According to RPBE ΔSCF on r²SCAN+rVV10 geometries, a C atom (in C12H33HfN4, which has no bond to the surface; bonded to 3 H and N; C-N 1.46 Å) of reacted Hf(NEtMe)4 (turned into C12H33HfN4 (with H from the slab, with no bond to the surface)) on Ru(0001) with 1 ML of H in fcc sites (0.63 nm⁻² coverage) (remark: its lab check passed, but had no case like this; other products may be lower; the hole is probably overscreened in this small cell) has an E_B(C 1s) (E_F = 0, calibrated to one experimental line) of 285.90 eV.
According to HSE06 ΔSCF on r²SCAN+rVV10 geometries, a C atom (in CF2; bonded to 2 F, and to Cl and Si of the surface) of reacted CF2 (turned into CClF2 (with Cl from the slab, on Si)) on Cl-terminated Si(111) (one Cl per top-layer Si atom) (0.87 nm⁻² coverage) (remark: other products may be lower) has a C 1s binding energy (referenced to the vacuum level of the adsorbate-free surface, calibrated to one measured line) of 295.10 eV.
According to RPBE ΔSCF on r²SCAN+rVV10 geometries, a C atom (bonded to H and 2 C, and to Mo of the surface; C-C 1.44 to 1.47 Å, C-surface Mo 2.17 Å; one of 3 alike) of intact adsorbed NiCp2 on clean Mo(110) (0.89 nm⁻² coverage) (remark: its lab check passed, but had no case like this; partly dissociated, with a bond stretched by over 18%; at best metastable, as a reacted form is lower) has an E_B(C 1s) (E_F = 0, calibrated to one experimental line) of 283.94 eV.
At the PBEsol ΔSCF on r²SCAN+rVV10 geometries level, a C atom (bonded to N and 3 C; one of 2 alike) of intact adsorbed SiH2(NHtBu)2 on hydroxylated m-ZrO2(-111) slab with 4.5 bridge-bonded OH per nm² of surface (0.75 nm⁻² coverage) (remark: its lab check passed, but had no case like this; a bond of the surface opens) shows a C 1s binding energy (referenced to the vacuum level of the adsorbate-free surface, calibrated to one measured line) of 290.73 eV.
According to HSE06 ΔSCF on r²SCAN+rVV10 geometries, a C atom (bonded to 3 H and C; one of 2 alike) of intact adsorbed iPrOH on hydroxylated (-111) facet of m-HfO2 bearing 2.3 terminal and 2.3 bridging OH groups plus 2.3 adsorbed H2O per nm² (0.76 nm⁻² coverage) (remark: its lab check passed, but had no case like this) has a C 1s binding energy (referenced to the vacuum level of the adsorbate-free surface, calibrated to one measured line) of 290.25 eV.
According to PBEsol ΔSCF on r²SCAN+rVV10 geometries, a C atom (in CH3; bonded to 3 H, and to Si of the surface) of reacted ZnMe2 (split into CH3Zn (on Ge) and CH3 (on Si)) on Si0.5Ge0.5(100)-(2×1), with one H on each dimer atom (coverage 0.82 per nm²) (remark: its lab check passed, but had no case like this; one random arrangement of the alloy; other products may be lower) has a C 1s binding energy (referenced to the vacuum level of the adsorbate-free surface, calibrated to one measured line) of 288.94 eV.
At the r²SCAN ΔSCF on r²SCAN+rVV10 geometries level, a C atom (in C3H7O2V; bonded to 3 H and C; one of 2 alike) of the adsorbed product of the step O-VO(OiPr)2* + H → O-VO(OiPr)* + iPrOH (earlier: VO(OiPr)3 binds at O-H and loses OiPr as iPrOH) on α-cristobalite SiO2(101) with 4.9 Q³ silanols/nm² (0.61 nm⁻² coverage) (remark: its lab check passed, but had no case like this; the product may have lower forms) shows a C 1s binding energy (referenced to the vacuum level of the adsorbate-free surface, calibrated to one measured line) of 289.95 eV.
According to PBEsol ΔSCF on r²SCAN+rVV10 geometries, a C atom (in C2H5O; bonded to 3 H and C) of reacted EtOH (split into C2H5O (on Ta) and H (on Ta)) on bare θ-TaN(0001), ending in Ta (1.12 nm⁻² coverage) (remark: its lab check passed, but had no case like this; the surface is metastable, as it has a lower form; other products may be lower) has an E_B(C 1s) (E_F = 0, calibrated to one experimental line) of 284.90 eV.
According to HSE06 ΔSCF on r²SCAN+rVV10 geometries, a C atom (bonded to 3 H and N; one of 2 alike) of intact adsorbed SiMe3(NMe2) on hydroxylated wurtzite ZnO(0001), with 5.6 bridging OH per nm² (coverage 0.92 per nm²) (remark: its lab check passed, but had no case like this; the slab has an unscreened polarization field; the slab's own field lowers the top's lines by roughly 0.2 eV against the substrate's; a bond of the surface opens) has a C 1s binding energy (referenced to the vacuum level of the adsorbate-free surface, calibrated to one measured line) of 289.36 eV.
According to r²SCAN ΔSCF on r²SCAN+rVV10 geometries, a surface C atom (bonded to 3 C, and to O of the adsorbate; level with the adsorbate-free surface's top heavy atom) beside reacted atomic O (turned into OH (with H from the slab, on C)) on fully H-terminated diamond(111), one H per top-layer C (1.14 nm⁻² coverage) (remark: other products may be lower) has a C 1s binding energy (referenced to the vacuum level of the adsorbate-free surface, calibrated to one measured line) of 289.78 eV, a carbon 1s core-electron binding energy shift (ΔCEBE) from the same level in the substrate of 1.58 eV, a C 1s core-level shift excluding final-state screening, relative to the same line of the substrate of 1.28 eV and a final-state (screening) contribution to the C 1s binding energy shift from the substrate line of 0.30 eV.
At the HSE06 ΔSCF on r²SCAN+rVV10 geometries level, a C atom (in CH3; bonded to 3 H, and to Si of the surface) of reacted SiMe3(NHSiMe3) (split into C5H16NSi2 (on N and Si) and CH3 (on Si)) on adsorbate-free β-Si3N4(0001) (0.67 nm⁻² coverage) (remark: its lab check passed, but had no case like this; the surface is metastable, as it has a lower form; other products may be lower) shows a C 1s binding energy (referenced to the vacuum level of the adsorbate-free surface, calibrated to one measured line) of 289.03 eV.
According to r²SCAN ΔSCF on r²SCAN+rVV10 geometries, a C atom (in C4H13AlNO; bonded to 2 H, N and C) of the adsorbed product of the step O-AlH2(NEtMe2)* + H2O → O-AlH(OH)(NEtMe2)* + H2 (earlier: AlH3(NEtMe2) binds at O-H and loses H as H2) on hydroxylated α-Al2O3(0001), with 15.3 bridging OH per nm² (coverage 0.73 per nm²) (remark: its lab check passed, but had no case like this; the product may have lower forms) has a C 1s binding energy (referenced to the vacuum level of the adsorbate-free surface, calibrated to one measured line) of 290.05 eV.
According to PBEsol ΔSCF on r²SCAN+rVV10 geometries, a C atom (bonded to 2 C, and to 2 Rh of the surface) of intact adsorbed dicobalt hexacarbonyl tert-butylacetylene on clean Rh(111) (1.01 nm⁻² coverage) (remark: its lab check passed, but had no case like this; partly dissociated, with a bond stretched by over 18%; at best metastable, as a reacted form is lower) has an E_B(C 1s) (E_F = 0, calibrated to one experimental line) of 283.89 eV.
At the PBEsol ΔSCF on r²SCAN+rVV10 geometries level, a C atom (bonded to O and 2 C, and to Pt of the surface; C-O 1.34 Å, C-C 1.43 to 1.53 Å, C-surface Pt 2.24 Å) of intact adsorbed hexafluoroacetylacetone (enol) on bare Pt(111) (coverage 0.94 per nm²) (remark: its lab check passed, but had no case like this) shows an E_B(C 1s) (E_F = 0, calibrated to one experimental line) of 286.02 eV.
According to r²SCAN ΔSCF on r²SCAN+rVV10 geometries, a C atom (bonded to 3 H and Si; one of 3 alike) of intact adsorbed SiMe3(NH2) on clean Cu(111) (1.14 nm⁻² coverage) (remark: its lab check passed, but had no case like this; the hole is probably overscreened in this small cell) has an E_B(C 1s) (E_F = 0, calibrated to one experimental line) of 284.33 eV.
At the HSE06 ΔSCF level, an added C atom (bonded to 3 H at 1.08 to 1.09 Å and 1 Si at 1.86 Å; 0.7 Å into the amorphous SiO2 from the interface) at a Si dangling bond (backed by three Si, a model of the Pb1 centre) with added CH3 (charge 0; 0.5 Å into the amorphous SiO2 from the interface) in a stack of SiO2-covered Si(001) (remark: atoms' shifts narrowly missed their lab check; one small model of the interface) shows a C 1s peak position in binding energy (zero at the Si VBM, one-point experimental calibration) of 283.06 eV.
At the r²SCAN ΔSCF on r²SCAN+rVV10 geometries level, a C atom (bonded to 3 C, and to W of the surface) of intact adsorbed benzaldehyde on bare W(110) (coverage 0.88 per nm²) (remark: its lab check passed, but had no case like this) shows an E_B(C 1s) (E_F = 0, calibrated to one experimental line) of 284.53 eV.
According to PBEsol ΔSCF on r²SCAN+rVV10 geometries, a C atom (in C2H6InO; bonded to 3 H and O) of the adsorbed product of the step O-InMe2* + H2O2 → O-InMe(OMe)* + H2O (earlier: InMe3 binds at O-H and loses Me as CH4) on hydroxyl-terminated bixbyite In2O3(111) with 3.4 bridging OH groups per square nanometer (0.56 nm⁻² coverage) (remark: its lab check passed, but had no case like this; the product may have lower forms) has a C 1s binding energy (referenced to the vacuum level of the adsorbate-free surface, calibrated to one measured line) of 290.44 eV.
At the r²SCAN ΔSCF on r²SCAN+rVV10 geometries level, a C atom (in C6H14NSi; bonded to 3 H and C; one of 4 alike) of reacted SiH3(NiPr2) (split into C6H14NSi (on Ta) and 3 × H (on Ta)) on clean Ta(110) (0.81 nm⁻² coverage) (remark: its lab check passed, but had no case like this; other products may be lower; the hole is probably overscreened in this small cell; a charge-transfer final state, so the main line may lie higher) shows an E_B(C 1s) (E_F = 0, calibrated to one experimental line) of 284.61 eV.